Simulation summary

Cs2WCl6, (110) film, about 7 Å thick, with Br for the outermost Cl | HSE06 | computed E_gap 0.47 eV
Ga₂AlP₂Sb (space group P3m1), neutral antimony-on-aluminum antisite defect, 24-atom cell, from the pure elements | PBEsol (remark: doubtful) | defect formation energy 2.45 eV
BiSbI6, sheet | PBE | mean nearest-neighbor separation 3.067 angstrom | vertical distance between the top and bottom atoms 3.609 angstrom | a 7.747 angstrom | average distance d_avg from Bi to the 6 nearest atoms 3.118 angstrom | average distance d_avg from Sb to the 6 nearest atoms 3.060 angstrom
wurtzite GaN (space group P63mc), (10-10) surface, 8.4 Å film | PBE+D3 | computed smallest direct gap 1.670 eV [measured: bulk GaN (hexagonal, P63mc): band gap 3.44 eV (298 K)]
ε-Ag₃Sn | PBE | mean density of states in a window of roughly ±0.4 eV centred on E_F 0.283 states/eV per atom
ordered Hf₀.₅Ti₀.₅O₂ (space group I4̄m2), (100) facet, 3.9 Å film | MACE-MPA-0 (machine-learned potential) | surface formation energy 0.59 J/m2
HfTe2 (space group P-3m1), sheet, 4 layers | PBE+D3(BJ) | mean density of states in a window of roughly ±0.2 eV centred on E_F 0.286 states/eV per atom
CoNi₃B₂ (space group Fmm2), copper atom occupying a nickel lattice site (next to 4 B, 3 Co and 8 Ni), 16.7% Cu | PBEsol | a 4.214 angstrom | cell length b 6.975 angstrom | unit-cell parameter c 6.967 angstrom | doped-site bond distance d_avg, averaged over the 15 nearest neighbours 2.461 angstrom | relative change in volume per atom 1.051 %
PdSeS (space group P2₁/c), neutral selenium-site vacancy, 24-atom cell, from the pure elements | LDA (remark: doubtful: it includes the strain energy of another functional's geometry) | defect formation energy 2.08 eV
CoAgAl₂ (space group P4/mmm), (110) facet, 6.1 Å film | PBEsol | net magnetic moment μ 0.09 μB/atom
InN (space group F4̄3m), (110) facet, 3.5 Å film | PBE | electron affinity 4.24 eV [measured: InN (P63mc): electron affinity 5.8 eV (approximate)]
ilmenite CdSnO3 (space group R-3) | MACE-MPA-0+D3(BJ) (machine-learned potential) | atomic volume 13.2 Å³ per atom
3R-MoSe₂ (space group R3m), 2D slab, 3 layers | PBE+D3(BJ) | cleavage energy E_cl 0.58 J/m2
Hf₂Sn₆PS₁₅ (space group C2/m), middle pair | PBE | cell spin magnetic moment 2 μ_B | largest on-site spin moment 0.324 μ_B | defect–defect interaction energy (negative if attractive) -0.059 eV
Ga₂AlAsSb₂ (space group F222) | LDA | computed E_gap 0.00 eV
MnOF (space group Pnma), 2D slab, 1 layer | LDA | mean density of states in a window of roughly ±0.2 eV centred on E_F 0.256 states/eV per atom | electron spin polarization in an energy window around E_F 100 % | largest on-site spin moment 3.931 μ_B
fluorite-type CoSi₂, neutral boron interstitial, 48-atom cell, from the pure elements | PET-MAD-S 1.6 (machine-learned potential) | defect formation energy 1.52 eV
B27 TiSi, (100) facet, 9.6 Å film | LDA | work function Φ 3.25 eV
SrHfNi₂Bi₂ (space group R3m), aluminum atom occupying a nickel lattice site (4-fold site), 12.5% Al | PBEsol | a 4.407 angstrom | unit-cell parameter c 25.17 angstrom | doped-site bond distance d_avg, averaged over the 4 nearest neighbours 2.753 angstrom | relative change in volume per atom 4.038 %
BAs (space group P3m1), 2D slab, 1 layer | GLLB-SC | electron band mass 0.19 m₀
gamma-CuTi-type TiAg, (100) facet, 7.2 Å film | LDA | computed E_gap 0.00 eV
ordered W₀.₅Mo₀.₅S₂ (space group Cm) | r2SCAN+D3(BJ) | atomic volume 17.9 Å³ per atom
orthorhombic SiP (space group Cmc21), sheet, 1 layer | LAK | electron affinity 3.73 eV
In4AlP5 (space group I-4), (100) surface, 18.5 Å film | PBE | electron affinity 3.38 eV
Pb3S2Se (space group P-1) | r2SCAN | a 4.273 angstrom | cell length b 8.545 angstrom | unit-cell parameter c 9.554 angstrom
CuPt-ordered Ga₀.₅Al₀.₅As (space group R3m), (112̄0) facet, 12.1 Å film | HSE06@PBE | electron affinity 3.94 eV
Al3Ga2Sb5 (space group C2) | PBE+D3(BJ) | computed E_gap 0.95 eV
SnGeSi4 (space group Imm2), (010) surface, 8.1 Å film, hydrogen-capped | PBE | distance between the slab's top and bottom atomic planes, not counting H 6.187 angstrom | shortest distance between non-H atoms 2.358 angstrom
K₃NbO₈ (space group I4̄2m), neutral oxygen-site vacancy (3-fold site), 24-atom cell | LDA | computed widest band gap in the vicinity of the Fermi level 2.682 eV | computed energy separation between the highest filled and lowest empty states 2.682 eV
Fe (space group Fm3̄m), (111) facet, 21.6 Å film | r2SCAN (remark: doubtful) | computed E_gap 0.00 eV [measured: bulk Fe (phase not stated): band gap 0 eV (a metal, no gap)]
KNaTeO3 (space group P3) | LDA | electron band mass 1.39 m₀
Sn₂Pt₂SbS₇ (space group Pm), middle pair | r2SCAN+D3(BJ) (remark: doubtful) | defect–defect interaction energy (negative if attractive) -0.230 eV